compound & space group & system & method & remark & result \\
\hline
amorphous Al2O3 with 7.2 OH groups/nm² & - & C atom (bonded to 3 H and Hf) of intact adsorbed Hf(MeCp)2Me(OMe), coverage 0.45 × 10¹⁴ cm⁻² & r2SCAN ΔSCF on r2SCAN+rVV10 geometries & not checked against measurements; one small patch, and a learned potential made the glass; the surface is metastable, as it has a lower form; a bond of the surface opens & core-level C 1s binding-energy shift (relative to C bonded to 3 H and Hf in gaseous Hf(MeCp)2Me(OMe)) -0.47 eV; initial-state part of the C 1s shift (relative to C bonded to 3 H and Hf in gaseous Hf(MeCp)2Me(OMe)) 0.16 eV; final-state (screening) part of the C 1s shift (relative to C bonded to 3 H and Hf in gaseous Hf(MeCp)2Me(OMe)) -0.63 eV \\
Sr:HfO2 in the antipolar Pbca phase, 6.25 cation% Sr, with compensating V_O on 3.12% of O sites & - & εxx = εyy = +2% referred to the polar phase's (111) plane, this phase's own lowest-energy orientation, one SQS realization, Hf30Sr2O62 & HSE06 on r2SCAN+rVV10 geometries & not checked against measurements; the polar phase is strongly distorted & highest filled level relative to the polar Pca21 film's (aligned at the anions) -0.11 eV; lowest empty level relative to the polar Pca21 film's (aligned at the anions) 0.09 eV \\
GaN & - & Fe at the Ga position complexed with a N interstitial, charge +2, spin 2, about C1 symmetry, nucleus: Ga with 4 N at 1.93 to 1.96 Å, 3.18 Å from the atom with the most spin & HSE06 hybrid DFT & may be spin-contaminated & quadrupole coupling eQVzz/h of ⁶⁹Ga -8.22 MHz; field-gradient asymmetry η 0.28; net spin on the atom (in its Voronoi cell) 0.008 electrons; net s spin on the atom (in its PAW sphere) 0.002 electrons; net p spin on the atom (in its PAW sphere) 0.005 electrons; net d spin on the atom (in its PAW sphere) 0.003 electrons \\
bixbyite In2O3 & Ia-3 & N on O's site, net spin 0 μB at charge +1 and 1 μB at charge 0 & r2SCAN meta-GGA & one charge is never the lowest (negative U); one vibration describes it poorly; such barriers missed their lab check, and real ones can be far lower & classical capture barrier from the configuration-coordinate curves (electron capture at charge +1) 0.48 eV \\
adsorbate-free Au(111) surface & - & ordered monolayer of the amine C18H39N (R-NH2 → RNH2*, R = octadecyl), molecular coverage 4.58 nm⁻², 1 per periodic cell & BEEF-vdW on rev-vdW-DF2 geometries & not checked against measurements; without the herringbone reconstruction & reaction energy per molecule (from the uncoated surface and the gas, negative if favourable) -1.17 eV; work function of the uncoated surface 5.33 eV \\
substitutional Sb at a top-layer Ru site of Al/Ru-terminated RuAl(110) & - & - & RPBE on rescaled rev-vdW-DF2 geometries & the same calculation in rev-vdW-DF2 missed its lab check on pure metals & substitution energy (Sb taken from gaseous SbH3 minus 3/2 H2, Ru returned to solid Ru) -1.76 eV; segregation energy (from the like site 4.2 Å deep, negative if this site is favored) -2.51 eV \\
near-interface Si vacancy in Si2N2O/Si(001) & - & 0.9 Å into the Si from interface 2, at a site bonded to 1 N + 1 O + 2 Si & HSE06 hybrid DFT & one site in one model; its rebonding leaves an atom further out short of a bond & net spin moment (charge state +2) 0.00 μB; shortest distance across the vacancy, O-Si (charge state +2) 1.67 Å \\
HCOOH(ads) → CHOH(ads) + O(ads) on Rh(111) at a PF3 precoverage of 3.0 nm⁻² & - & A = 1.01 nm² & RPBE//rev-vdW-DF2 & an adsorbed state may be short-lived; the barrier may be too high, as the path starts above the reactants' lowest state & reverse activation barrier from the separately adsorbed products 0.75 eV \\
one Sr atom on substrate-free monolayer 1H-MoS2 with an isolated O_S point defect in the top S sublayer & - & where the adatom comes to rest after approaching the upper face & r2SCAN+rVV10 & - & Bader charge of Sr 1.64 e; shortest Sr-O distance 2.22 Å; shortest Sr-S distance 2.92 Å; shortest Sr-Mo distance 3.50 Å \\
rutile TiO2 & - & Ga at the Ti position complexed with an O-site vacancy, charge 0, spin 1/2, about C1 symmetry, nucleus: O with 3 Ti at 1.86 to 2.02 Å, 2.02 Å from the atom with the most spin & HSE06 hybrid DFT & the defect's images may have set the spin's place; the sign means little, as η is near 1 & quadrupole coupling eQVzz/h of ¹⁷O -1.26 MHz; field-gradient asymmetry η 0.98 \\
freestanding ZrO2 membrane with (001) faces and 6 cation layers, derived from the polar oIII polymorph (Pca2_1) & - & c as the polar axis, each termination takes up 1 NH3 per cell of area 27 Å², terminations named for their as-cleaved polarity & r2SCAN on r2SCAN+rVV10 geometries & not checked against measurements; the film left that phase as it relaxed, and what it became depends on the search; rough, as the bare film leaves this phase & energy change from the bare film (per NH3 taken up, negative if favorable) -0.901 eV \\
rutile GeO2 & - & Ir at the Ge position & HSE06 hybrid DFT & spin-orbit coupling matters here, and is left out; less sure for a partly filled d or f shell; the host's gap may be too narrow & transition level above valence band (+1/0) 1.43 eV; transition level below conduction band (+1/0) 2.34 eV; transition level above valence band (0/-1) 2.81 eV; transition level below conduction band (0/-1) 0.97 eV \\
Ca-doped layered hexagonal Zn0.67Mg0.33O (4.17% of cation sites, layers held flat) & - & no applied stress, one SQS realization with cell contents Zn30Mg16Ca2O48 & HSE06 on r2SCAN+rVV10 geometries & this method missed its lab check & calculated band gap (counting any defect levels) 3.21 eV \\
ligand swap between Si(CH3)3(N(CH3)2) and GeH4 in the gas phase, forming SiH(CH3)3 + GeH3N(CH3)2 & - & - & transition-state theory with Eckart tunneling on ωB97M-V//ωB97X-D3(BJ) & not checked against measurements & log10 of the rate constant in cm³ molecule⁻¹ s⁻¹ (100 °C, high-pressure limit) -38.8; log10 of the rate constant in cm³ molecule⁻¹ s⁻¹ (200 °C, high-pressure limit) -33.7; log10 of the rate constant in cm³ molecule⁻¹ s⁻¹ (300 °C, high-pressure limit) -30.4; log10 of the rate constant in cm³ molecule⁻¹ s⁻¹ (400 °C, high-pressure limit) -28.0 \\
iodine adatom on the silicon-terminated Mo5Si3(110) surface & - & - & detailed balance with unit sticking on RPBE//rev-vdW-DF2 & the same calculation in rev-vdW-DF2 missed its lab check on binding energies & log10 of the desorption rate constant in s⁻¹ (200 °C) -11.7; log10 of the desorption rate constant in s⁻¹ (300 °C) -7.2; log10 of the desorption rate constant in s⁻¹ (400 °C) -4.1 \\
amorphous In-Zn oxide (In:Zn = 1:3) & - & Zn atom (bonded to 4 O; 3.54 Å from the defect) at interstitial H (charge -1; as H on metal; nearest metals Zn at 1.6 Å, In at 1.9 Å, Zn at 2.4 Å, Zn at 3.1 Å and Zn at 3.4 Å) & HSE06 on r2SCAN geometries & such values missed their lab check; a learned potential made the glass; usually not the lowest form at this charge & quadrupole coupling C_Q of ⁶⁷Zn 27.9 MHz \\
decomposition of Al(CH3)3* to Al(CH3)2* + CH3* on CH2CHCH2-covered Al/Ir-terminated IrAl(110) at 2.9 CH2CHCH2/nm² & - & A = 1.02 nm² & rev-vdW-DF2 & this method missed its lab check on clean surfaces' barriers; a bond is so stretched that an adsorbate may be little more than its pieces; an adsorbed state may be short-lived; it may split as it lands; no saddle, as the path falls straight to the products & energy of the proposed path's top above the adsorbed reactant 0.11 eV \\
otherwise hydrogen-covered germanium (001)-(2×1) surface & - & reaction AsH3(g) → AsH2* + H* (dissociative adsorption; AsH2 goes to the Ge atom and H to the Sn atom) at the two atoms of one dimer (bare Ge and bare Sn), surface supercell of 2.56 nm² & HSE06-D3(BJ)//r2SCAN+rVV10 & r2SCAN+rVV10 missed its lab check on barriers; a lower path may exist & activation barrier (from the adsorbed state) 0.92 eV; transition-state energy (relative to the separated reactants) -0.03 eV; reverse barrier 1.62 eV \\
pristine NiAl (110) facet & - & F atom (in C4F4; bonded to C; F-C 1.31 Å; one of 2 alike) of reacted hexafluorobutadiene (split into 2 × F (on Al) and C4F4 (on Al and Ni)), coverage 1.08 × 10¹⁴ cm⁻² & PBEsol ΔSCF on r2SCAN+rVV10 geometries & not checked against measurements; other products may be lower & core-level F 1s binding-energy shift (relative to F bonded to C in gaseous C4F6, F-C 1.31 Å, after adding the adsorbate-free surface's work function) -2.49 eV \\
O interstitial in amorphous Ga-Zn-O (Ga:Zn = 5:1) & - & at a site where it rests at charge 0 as a peroxide ion, with O bonded to Ga at 1.89 Å, and O bonded to Ga at 1.93 Å, Ga at 1.96 Å, Fermi level at the conduction band minimum, against ½O2 & HSE06 hybrid DFT & a learned potential made the glass; not checked against measurements, and a related check on crystals missed; a single hole may be bound too weakly; one site in one model; a lower form of another sort isn't counted & formation energy (charge -1) 0.10 eV \\
cubic TiN & Fm-3m, cubic & Bi diffusion by exchange with a vacancy, on the N sublattice, in a pair with one N vacancy & r2SCAN meta-GGA & - & Bader charge of Bi (in the lowest state) -0.87 e; magnetic moment of Bi (in the lowest state) 0 μB; relaxation volume (in the lowest state) 25.2 Å³; shortest Bi-Ti distance (in the lowest state) 2.40 Å; shortest Bi-N distance (in the lowest state) 2.94 Å \\
trigonal Ni2Al3 & P-3m1, trigonal & Ga diffusion by exchange with a vacancy, on the Al sublattice, in a pair with one Al vacancy & optB86b-vdW on r2SCAN geometries & not checked against measurements & solute-vacancy binding energy (positive if they attract) 0.07 eV \\
tetragonal (P42/nmc) HfO2 with La on 6.25% of the cation sites and compensating vacancies on 1.56% of the O sites & - & clamped to the polar phase's (001) plane at -2% biaxial strain, in its own lowest orientation, one quasi-random Hf30La2O63 cell & GGA-PBEsol & the same calculation in r2SCAN+rVV10 missed its lab check; the tetragonal cell is distorted, and is tetragonal only on average & energy relative to the polar Pca21 film 24.8 meV per formula unit \\
bare Ru(0001) slab & - & surface Ru atom (bonded to 9 Ru, and to N of the adsorbate; 0.2 Å above the adsorbate-free surface's top heavy atom) beside intact adsorbed Hf(NEt2)4, coverage 0.63 × 10¹⁴ cm⁻² & r2SCAN+rVV10 & - & shortest bond length Ru-Ru 2.66 Å; longest bond length Ru-Ru 2.86 Å; bond length Ru-N (to the adsorbate) 2.26 Å \\
cubic Mo3Al & Pm-3n, cubic & La at the Al position & PBEsol on r2SCAN geometries & not checked against measurements & solution energy (against bulk La and bulk Al) 5.18 eV \\
Pt on Si's site near the interface of SiO2 on Si0.75Ge0.25(001) strained to Si & - & located in Si0.75Ge0.25, interface 1 at a distance of 3.4 Å & r2SCAN meta-GGA & one site in one model; shallow levels aren't counted & stable charge with the Fermi level at the VBM of Si0.75Ge0.25 0.00 e; stable charge with the Fermi level at the CBM of Si0.75Ge0.25 -1 e \\
Ge(111), with one H on each top Ge atom & - & etch step (*Ge)2GeF2 + HCl(g) → (*Ge)GeClF2 + *GeH (HCl breaking the Ge-Ge back bond; once the site has reacted with 1 HF), 1.25 nm² cell & r2SCAN+rVV10 & not checked against measurements & adsorption energy before reaction (negative if bound) -0.32 eV; reaction energy (from the separated reactants to the product) -0.18 eV \\
polar Pca2₁ phase of ZrO2 with 6.25 cat.% Sn & - & (111) epitaxial film, -2% biaxial strain, alloy modeled by one Zr30Sn2O64 SQS & GGA-PBEsol & not checked against measurements & mean static permittivity (at fixed strain) 24.6; static permittivity normal to the film (at fixed strain) 25.8; mean optical permittivity 5.51; static permittivity along the long axis a (at fixed strain) 21.2; static permittivity along b (at fixed strain) 26.0; static permittivity along the polar axis c (at fixed strain) 26.6 \\
hexagonal TaB2 & P6/mmm, hexagonal & Pt diffusion by exchange with a vacancy, on the Ta sublattice, in a pair with one Ta vacancy & PBEsol on r2SCAN geometries & not checked against measurements & solute-vacancy binding energy (positive if they attract) 0.48 eV \\
amorphous In-Ga-Zn oxide (In:Ga:Zn = 10:1:1) & - & O atom (bonded to 3 In and 1 Zn; 2.88 Å from the defect) at an O vacancy with one H 2.7 Å away (charge -1; as H on metal; the missing O was bonded to 3 In; the metals nearest to the vacant site are Ga at 1.6 Å, In at 2.1 Å, In at 2.1 Å, In at 2.2 Å and In at 3.9 Å) & LAK on r2SCAN geometries & such values missed their lab check; a learned potential made the glass; it may ionize in a larger cell; metals trap two of the electrons, and in HSE06 such forms are almost never as stable as charge +1 & quadrupole coupling C_Q of ¹⁷O 2.57 MHz \\
cuprite (Cu2O) & - & Cl at the O position complexed with N at the O position, q = 0, point group Cs & HSE06 at r2SCAN's lattice & the structure may be metastable in r2SCAN & mean distance from N to 4 Cu neighbours (for the defect's N) 1.856 Å \\
AlN & - & Ga at the Al position complexed with a N-site vacancy, charge -2, spin 1/2, about Cs symmetry, nucleus: Al with 4 N at 1.88 to 1.91 Å, 3.32 Å from the atom with the most spin, mean of 2 alike & PBEsol on HSE06 geometries & the isotropic part lacks core polarization & isotropic ²⁷Al hyperfine coupling a 18.1 MHz; axial ²⁷Al hyperfine coupling b (A∥ = a + 2b) 1.12 MHz \\